The band of the antisymmetric C-H stretch of CH3 bonded to Si (6 modes per cell) at the reacting site after the step N-H* + SiMe3(NMe2) → N-SiMe3* + HNMe2 on α-cristobalite SiO2(101) surface with 4.9 NH2/nm² (A_cell = 1.6 nm²) was studied in PBEsol (remark: such values missed their lab check in r2SCAN+rVV10; one of several forms of this termination; the product may have lower forms), where its intensity-weighted harmonic frequency ΣI_iω_i/ΣI_i equals 3035 1/cm. Within ωB97M-V//ωB97X-D3(BJ), the pre-reaction complex of the gas-phase ligand exchange RuCl2(CO)3 + AlH3 → RuHCl(CO)3 + AlH2Cl (S = 0) (remark: not checked against measurements) is found to have an enthalpy change from the free reactants at 298 K of -69.8 kJ mol⁻¹. A surface Ti atom (bonded to 7 Si, and to C and Co of the adsorbate; 0.1 Å below the adsorbate-free surface's top heavy atom) beside intact adsorbed CoCp(CO)2 on clean C54-TiSi2(001) slab (surface coverage 0.64 nm⁻²) was studied in PBEsol ΔSCF on r²SCAN+rVV10 geometries (remark: its lab check passed, but had no case like this; the thin slab distorts; the surface is metastable, as it has a lower form; its calibration, in a metal, may not carry over; at best metastable, as a reacted form is lower; a bond of the surface opens), where its binding energy of the Ti 2p3/2 photoemission line (zero at the Fermi level, calibrated using one measured line) equals 453.86 eV. N on O's site in amorphous In2O3 (at an O site originally bonded to In at 2.12 Å, In at 2.15 Å, In at 2.17 Å, In at 2.47 Å) was studied in HSE06 (remark: a learned potential made the glass; not checked against measurements, and a related check on crystals missed; a single hole may be bound too weakly; one site in one model; includes a lasting rearrangement of the glass), where its U_eff equals -0.59 eV. Co/Si-terminated CoSi2(110) with adsorbed cyclo-CH(Si)CHCHCHCH was studied in RPBE//rev-vdW-DF2 (remark: the same calculation in rev-vdW-DF2 missed its lab check), where its formation energy E_f with respect to gaseous SiH4, CH4 and H2 equals 6.16 eV. the third intermediate in the aqueous cleavage of the Si-O bond of Si(NH2)2(OH)-OSiH3 (a cluster model of silicon oxynitride) by water (helped by H3PO4) (3 further explicit waters, etchant at 1 mol/L, associative path; at this point: adduct) was studied in ωB97M-V/SMD//B3LYP-D4, where its Si-O Wiberg bond order (bond to the leaving group) equals 0.57, its net atomic charge of the silicon centre from intrinsic atomic orbitals equals 1.79 e and its IAO charge on the leaving O equals -1.01 e. An In atom (neighbours O at 2.08, 2.09, 2.21, 2.22, 2.23 and 2.34 Å; nearest metal In at 3.14 Å; 4.95 Å from the defect) at an O vacancy (charge +1; the missing O was bonded to 3 Ga; nearest metals Ga at 1.9 Å, Ga at 2.1 Å, Ga at 2.3 Å, Ga at 3.3 Å and In at 3.4 Å) in amorphous In-Ga-O with In:Ga = 1:1 was studied in r2SCAN (remark: a learned potential made the glass; the structure isn't a minimum in HSE06; it may ionize in a larger cell; this form is never the stable one in HSE06), where its s-projected atomic spin population (PAW sphere) equals 0.004 electrons, its p component of the local spin magnetization in the PAW sphere equals 0.003 electrons and its d component of the site-projected spin magnetisation (PAW sphere) equals 0.001 electrons. Within PBE0-D3(BJ), the gas-phase reaction Ge(NEtMe)4 + NH3 → Ge(NH2)(NEtMe)3 + HNEtMe is found to have a magnitude of the imaginary frequency at the transition state of 1016 1/cm, a breaking N-H bond length in the transition state of 1.365 Å, a breaking Ge-N bond length in the transition state of 2.051 Å, a transition-state N-H bond length (bond being formed) of 1.201 Å and a transition-state Ge-N bond length (bond being formed) of 2.184 Å. Within r²SCAN+rVV10, single-layer SnTe with the SnS-type structure (nonpolar phase at the polar phase's lattice constants, under -2% biaxial strain) (remark: not checked against measurements) is found to have a total energy with respect to the polar structure of 1.39 meV per 4-atom cell. Within r²SCAN+rVV10, monolayer MoS2 with 8.6 × 10¹⁴ cm⁻² of adsorbed hydrogen (A = 1.40 nm² per surface cell) (remark: a rebuilt layer, which a real surface needn't reach; from a provisional projection) is found to have an avg. ICOHP (S–Mo back bonds, intact), before modification, surface S binding 1 added H of -3.46 eV and a mean ICOHP of the intact S–Mo back bonds after modification, for surface S bonded to 1 added H of -2.13 eV. gas-phase bond cleavage in AlHF2⁻ yielding AlHF + F⁻ was studied in ωB97M-V//ωB97X-D3(BJ) (remark: not checked against measurements), where its energy change on dissociation at 0 K equals 3.85 eV. tetragonal (P42/nmc) Hf0.5Zr0.5O2 with Ge on 6.25% of the cation sites (clamped to the polar phase's (111) plane at +2% biaxial strain, in its own lowest orientation, one quasi-random Hf15Zr15Ge2O64 cell) was studied in PBEsol (remark: the same calculation in r2SCAN+rVV10 missed its lab check; the tetragonal cell is distorted, and is tetragonal only on average), where its total energy relative to the ferroelectric orthorhombic (Pca2_1) film equals -6.1 meV per formula unit. Within r²SCAN+rVV10, the reaction B-O + HF → B-F + H-O of one molecule with one B-O bond in borophosphosilicate glass with three B and two P to 14 Si (modelled as Si28B6P4O75) (at one 1.36 Å bond picked as typical, with the attacked B bonded to 3 O, and the leaving O to 1 B and 1 Si at an angle of 124° to the bond, in the product) (remark: the glass is a bond-switching model; the attacked bond doesn't fully break) is found to have a B–O distance (attacked atom to leaving atom) of 1.69 Å, a separation between the B under attack and the incoming molecule's F of 1.38 Å, a r(F_mol···H_transferred) of 3.00 Å and an O(leaving)–H(transferred) distance of 0.97 Å. Within HSE06 on r²SCAN geometries, an In atom (neighbours O at 2.09, 2.16, 2.18, 2.22, 2.24 and 2.35 Å; nearest metal Zn at 3.05 Å; 4.38 Å from the defect) at an O vacancy (charge +1; the missing O was bonded to 3 In; nearest metals In at 2.0 Å, In at 2.3 Å, In at 2.4 Å, Ga at 3.3 Å and Ga at 3.7 Å) in reduced-density amorphous InGaZnO4 (ρ = 4.75 g cm⁻³) (remark: a learned potential made the glass; this form is never the stable one in HSE06) is found to have a s-projected atomic spin population (PAW sphere) of 0.001 electrons, a p component of the local spin magnetization in the PAW sphere of -0.001 electrons and a d component of the site-projected spin magnetisation (PAW sphere) of 0.000 electrons. Within HSE06 (relaxed in HSE06), a-In-Zn-O (In:Zn = 1:1) containing an H_i defect (162-atom cell, configuration 4) (remark: a learned potential made the glass; not checked against measurements; the RPA puts such levels lower in energy; corrected for the glass's own relaxation) is found to have a (+1/-1) CTL below the CBM (minimum-energy site for each charge, hydridic H only at -1) of -1.19 eV and a depth of the thermodynamic transition level ε(+1/-1) below the CBM, using the most stable site for each charge of -0.71 eV. Within RPBE//rev-vdW-DF2, the dissociation step *CHCHC → *CHC + *CH on I/Rh(111) with 4.0 I atoms per nm² already on the surface (lateral cell area: 1.01 nm²) is found to have a forward activation barrier from the adsorbed reactant of 1.24 eV, an Ea of the reverse step, with the products adsorbed apart as the reference of 0.94 eV and a coverage-induced shift of the transition-state energy from its clean-surface value, both relative to the gas phase of 0.83 eV. Within r²SCAN on r²SCAN+rVV10 geometries, a surface Al atom (bonded to 8 Al, and to O of the adsorbate; level with the adsorbate-free surface's top heavy atom; one of 2 alike) beside the adsorbed product of the step MoO2Cl2 → MoOCl2* + O* on uncovered (111) face of aluminum (surface coverage 0.91 nm⁻²) (remark: the product may have lower forms) is found to have a Bader charge on Al in the ground state of 0.69 e and a q_Bader(Al) with the core hole (hole charge included) of -0.56 e. Within PBEsol on r²SCAN+rVV10 geometries, perovskite SrHfO3 with 1 Sc for Hf and 1 Nb for Hf in 8 formula units (lowest arrangement found, stress-free, space group P-1, pseudocubic axes a ≤ b ≤ c) (remark: not checked against measurements) is found to have a site-averaged aa component of the O Born effective charge tensor of -2.75 e, a mean Born effective charge Z*bb of O of -2.78 e and an average c-axis Born charge of oxygen of -2.78 e. Within r2SCAN, the coherent twin boundary on (111) in ZnSe (space group F-43m) (a rotation twin, with 10×10²⁰ free electrons per cm³) (remark: not checked against measurements) is found to have a planar fault energy of 13.8 mJ/m². loss of a neutral Ag atom on electron ionization of gaseous Ag(OH) to leave OH⁺ and 2 free electrons was studied in CCSD(T)//ωB97X-D3(BJ) (remark: not checked against measurements), where its thermochemical threshold at 0 K equals 15.31 eV. Within HSE06, the P_i defect in zincblende InP (space group F-43m, no. 216) (charge 0, spin 1/2, about Cs symmetry, nucleus: P with 4 In at 2.55 to 2.58 Å, 3.4 Å from the atom with the most spin, mean of 2 alike) is found to have a ∫(ρ↑ − ρ↓) dV over the atom's Voronoi cell of 0.021 electrons, a s-projected spin magnetization within the atom's PAW sphere of 0.004 electrons and an integrated p spin density inside the atomic PAW sphere of 0.009 electrons. Within r²SCAN-D4/SMD//B3LYP-D4 with no outer waters, the aqueous conversion of [In(NH2OH)3(H2O)3]³⁺ (octahedral, singlet, ligand bound by 3 O on N, protonated at amine N ×3) to [In(NH2OH)3(H2O)4]³⁺ (pentagonal bipyramidal, singlet, ligand bound by 3 O on N, protonated at amine N ×3) (balanced by liquid water; ligand, in any protonation state: hydroxylamine) (remark: not checked against measurements) is found to have a standard Gibbs energy change at 25 °C of 12.6 kJ mol⁻¹. Within r²SCAN+rVV10, the reaction Ru(EtCp)2 → C14H17Ru* + H* (by C-H scission; Ru(EtCp)2 = bis(ethylcyclopentadienyl)ruthenium) at a full inhibitor layer of diethyl sulfide (bound by Et2S → C2H5S* + C2H5*; 2.5 per nm²), less one molecule per cell, on bare Ru(0001) (1.57 nm² cell) (remark: an unconfirmed saddle; the inhibitors move aside, over an unknown barrier) is found to have a Bader atomic charge of the Ru atom taking part in the reaction, at the transition state of 0.11 e, a Bader atomic charge of the C atom taking part in the reaction, at the transition state of -0.27 e and a Bader atomic charge of the H atom taking part in the reaction, at the transition state of -0.01 e. Within HSE06 on r²SCAN geometries, an In atom (bonded to 5 O; to 6 O without the defect; 3.66 Å from the defect) at an O vacancy (charge +2; the missing O was bonded to 2 In and 2 Zn; nearest metals Zn at 2.1 Å, In at 2.1 Å, In at 2.5 Å, Zn at 2.7 Å and Zn at 3.3 Å) in amorphous In-Ga-Zn oxide (In:Ga:Zn = 1:1:2) (remark: such values missed their lab check, which had only other elements; a learned potential made the glass) is found to have a C_Q (e²qQ/h) of ¹¹⁵In of -157 MHz.